DFT results

crystal; space group; case; functional; remark; result
LuIn2Ga; P4/mmm; -; DFT (PBEsol); -; "density of states within about 0.2 eV of the Fermi level 0.400 states/eV per atom; mean Fermi velocity 7.436 10⁵ m/s; shear modulus (Hill average) 31.60 GPa; Young's modulus (Hill average) 82.17 GPa; elastic constant C11 110.6 GPa; elastic constant C12 42.19 GPa"
titanium orthosilicate; P2; uniaxial [001] strain of -3%; SevenNet-l3i5 (machine-learned potential); -; volume 16.5 Å³ per atom
Si3Ge3N8; Pm; -; DFT (PBE); -; "lattice constant a 7.867 Å; lattice constant b 3.014 Å; lattice constant c 7.896 Å; density 4.230 g/cm³; mean distance to the nearest neighbour 1.771 Å; β of the conventional cell 119.7 °"
BaAl2ZrO6; I-42m; -; revPBE; doubtful: it includes the strain energy of another functional's geometry; formation energy -2.75 eV per atom
Hf₂NbCr₂N₅; R3m; -; r²SCAN+rVV10; -; "density of states within about 0.2 eV of the Fermi level 0.290 states/eV per atom; spin polarisation near the Fermi level 2.59 %; largest spin moment on one atom 2.526 μB"
InAlNSb; Cm; -1% biaxial strain in the (010) plane; DFT (PBEsol); -; volume 19.3 Å³ per atom
HfZr; P-6m2; +2% biaxial strain in the (0001) plane; PET-MAD-S 1.6 (machine-learned potential); -; "energy relative to the unstrained cell 11.29 meV/atom; mean in-plane stress, positive in tension 3.812 GPa"
B2NAs; R3m; -; RPBE; -; density of states within about 0.2 eV of the Fermi level 0.047 states/eV per atom
Ti₂GeO₆; C222; +2.4% axial strain along [100] at fixed cross-section; DFT (PBEsol); -; "lowest optical phonon at the zone centre (negative if imaginary) 48.45 cm⁻¹; mean electronic relative permittivity 3.242; long-wavelength refractive index (mean over directions) 1.800"
Y₂NF₂Br; P-6m2; P = 4.5 GPa; HSE06@PBE; -; computed smallest direct gap 4.089 eV
GeSi3; Cm; -1.5% uniaxial strain along [100]; DFT (PBEsol); -; "longest distance from Si to its first shell of neighbours 2.405 Å; mean transverse strain 0.325 %"
IrPt₂NiSi₄; Pm; (010)-plane biaxial strain: +1%, cell clamped out of plane; DFT (PBEsol); -; "density of states within about 0.2 eV of the Fermi level 0.253 states/eV per atom; energy relative to the unstrained cell 3.675 meV/atom; mean in-plane stress, positive in tension 4.401 GPa"